{"compound": "orthorhombic CoCrI4", "space_group": "P21212, No. 18", "method": "r2SCAN+U+rVV10", "transport spin polarization for the optimal current direction [%]": 0.0, "maximum altermagnetic spin splitting [eV]": 0.00, "average altermagnetic spin splitting [eV]": 0.000, "E(lowest non-altermagnetic order) − E(lowest altermagnetic order) [meV per magnetic atom]": -18.1}
{"compound": "monoclinic NaCr2O5", "space_group": "C2/c, No. 15", "method": "r2SCAN+U", "transport spin polarization for the optimal current direction [%]": 0.0, "maximum altermagnetic spin splitting [eV]": 0.00, "average altermagnetic spin splitting [eV]": 0.000, "E(lowest non-altermagnetic order) − E(lowest altermagnetic order) [meV per magnetic atom]": -162.4}
{"compound": "orthorhombic Cs2VO3", "space_group": "Cmcm, No. 63", "method": "r2SCAN+U", "transport spin polarization for the optimal current direction [%]": 0.0, "maximum altermagnetic spin splitting [eV]": 0.00, "average altermagnetic spin splitting [eV]": 0.000}
{"compound": "monoclinic Mg3FeO4", "space_group": "C2/m, No. 12", "method": "r2SCAN+U", "transport spin polarization for the optimal current direction [%]": 0.0, "maximum altermagnetic spin splitting [eV]": 0.00, "average altermagnetic spin splitting [eV]": 0.000}
{"compound": "triclinic K6CuSi2O8", "space_group": "P-1, No. 2", "method": "r2SCAN", "transport spin polarization for the optimal current direction [%]": 0.0, "maximum altermagnetic spin splitting [eV]": 0.00, "average altermagnetic spin splitting [eV]": 0.000}
{"compound": "TiCl3", "space_group": "C2/c", "method": "r2SCAN+U+rVV10", "transport spin polarization for the optimal current direction [%]": 0.0, "maximum altermagnetic spin splitting [eV]": 0.00, "average altermagnetic spin splitting [eV]": 0.000}
{"compound": "monoclinic Ga4NbO8", "space_group": "C2/m, No. 12", "method": "r2SCAN", "transport spin polarization for the optimal current direction [%]": 0.0, "maximum altermagnetic spin splitting [eV]": 0.00, "average altermagnetic spin splitting [eV]": 0.000}
{"compound": "La2RhO4", "space_group": "Cmce", "method": "r2SCAN", "transport spin polarization for the optimal current direction [%]": 0.0, "maximum altermagnetic spin splitting [eV]": 0.00, "average altermagnetic spin splitting [eV]": 0.000, "E(lowest non-altermagnetic order) − E(lowest altermagnetic order) [meV per magnetic atom]": -6.0}